Calculated properties

crystal	symmetry	case	method	work function [eV]
Ni2SeTe2	P-1	(0 1 0) surface, 10.6 Å thick layer	HSE06	5.13